When hexagonal tungsten trioxide (P6/mmm, no. 191) (applied [1-100]–[0001] shear of +2.25%) is calculated with AM05, the ΔE vs. the undeformed cell is 1.423 meV atom⁻¹ and the stress in shear is 1.344 GPa.
We ran PBEsol on RbZn4P3 (R-3m) and found that its elastic constant C33 is 87.87 GPa, its elastic constant C44 is 25.99 GPa, its Poisson's ratio (Hill) is 0.248, its longitudinal sound speed in the polycrystalline material is 4.720 km/s, its aggregate shear-wave velocity VS is 2.734 km/s and its θD^el is 332.4 K.
We ran PET-OMat-S (machine-learned potential) on LaMnSbO6 (P312) and found that its isotropic shear modulus μ (Hill approximation) is 54.96 GPa, its E_VRH is 145.2 GPa, its elastic constant C11 is 241.4 GPa, its elastic constant C12 is 114.1 GPa, its elastic constant C13 is 89.59 GPa and its elastic constant C33 is 171.7 GPa.
We ran r²SCAN on Sc₃PO₂ (C2/c, no. 15) and found that its atomic volume is 13.7 Å³ per atom.